According to r²SCAN+rVV10 with HSE06 band edges, P4/mmm TiAl(001) on I-42d CdSiAs2(110) (remark: this method failed a lab check: a barrier's change between two metals on one substrate) has an n-type Schottky barrier of 0.615 eV and a p-type Schottky barrier of 0.838 eV.